First-principles data

With WC, we obtain for ζ-V₄C₃ (remark: doubtful: it includes the strain energy of another functional's geometry) a relative energy E_rel (reference: Cmmm structure) of 8.28 meV per atom.